First-principles data

Ag2Al in P4/nmm, In_Ag center (next to 12 Ag), 1 in 16 by DFT (PBEsol) (remark: doubtful) → density of states within about 0.4 eV of the Fermi level 0.344 states/eV per atom
Cu3Mo2O9 in P-1, H substituting for O (site 3 of 9), 1 in 18 by DFT (PBEsol) (remark: doubtful: the cells may be in different spin or electronic states, so their differences needn't come from the stated change) → density of states within about 0.4 eV of the Fermi level 0.244 states/eV per atom, spin polarisation near the Fermi level -0.44 %, net spin moment of the cell 4.965 μB, largest spin moment on one atom 0.531 μB
Pd3AuSn2Sb6 in R-3, Ag substituting for Pd, 1 in 6 by DFT (PBEsol) → density of states within about 0.4 eV of the Fermi level 0.448 states/eV per atom
ScPd5Zn4 in P4/mmm by DFT (r2SCAN) → lattice constant a 3.189 Å, lattice constant c 14.46 Å, density 9.467 g/cm³, mean distance to the nearest neighbour 2.665 Å, shortest distance between two atoms 2.635 Å
PdZnIn4 in P4/mmm, (101) surface plane, 11.1 Å film by DFT (PBEsol) → surface energy 0.74 J/m2
Zr4C3P in P6_3/mmc, Ti_Zr center (6-fold site), 1 in 24 by DFT (PBEsol) → density of states within about 0.4 eV of the Fermi level 0.241 states/eV per atom
PtGe2 in Pnnm, (110) surface plane, 4.2 Å film by HSEsol → work function 5.18 eV
Mo2RuCu in P4mm, (110) surface plane, 9.0 Å film by DFT (LDA) → density of states within about 0.2 eV of the Fermi level 0.998 states/eV per atom